Calculations on ScHf3C4 (space group Pm-3m, No. 221) with DFT (r2SCAN) yield a shear modulus G of 161 GPa and a Young's modulus E of 389 GPa. With DFT (PBEsol), we obtain for YHfN2 (space group R-3m) a density of 9.72 g/cm3, a signed distance to the hull of all other phases (positive above) of -19 meV per atom and a density of states at the Fermi level of 0.22 per eV per atom. With r2SCAN+U, we obtain for SrCu2O4 (space group P4/mnc, No. 128) a B0 of 70 GPa. Calculations on a neutral missing Ir atom (V_Ir) in C15 SrIr2 with DFT (r2SCAN) yield a change in total cell magnetization due to one vacancy of -2.75 Bohr magnetons. With r2SCAN+rVV10, we obtain for CsHf16Si16Sb9Te7 (space group Cm, No. 8) a density of 7.79 g/cm3, a signed distance to the hull of all other phases (positive above) of 36 meV per atom, a cohesion energy of 5.31 eV/atom and a density of states at the Fermi level of 0.24 per eV per atom. Calculations on Ti2RuIr2GeSi (11-2) (space group Cc, No. 9) with DFT (r2SCAN) (remark: may be polar) yield a surface energy γ of 2.35 J m⁻². Calculations on a neutral missing O atom (V_O) in K8HfNb7O24 (space group R3m, No. 160) (O-rich limit) with DFT (r2SCAN) yield an E_f of 0.06 eV. With DFT (PBEsol), we obtain for Ni4GeSi7 (space group P-43m) a density of 5.24 g/cm3, a signed distance to the hull of all other phases (positive above) of 25 meV per atom and a density of states at the Fermi level of 0.32 per eV per atom. Calculations on a neutral missing O atom (V_O) in Ga2Al4O9 (space group P-3c1, No. 165) (O-rich limit) with hybrid DFT (HSE06) yield an E_f of 5.89 eV. Calculations on CuGeSiO5 (space group P2_1/m, No. 11) with r2SCAN+U+rVV10 yield a B0 of 55 GPa. Calculations on KCuHfS3 (space group Cmcm) with DFT (r2SCAN) yield a net spin moment of 0.00 μB per atom. With DFT (r2SCAN), we obtain for MoO2 (space group I4/m) a B0 of 147 GPa.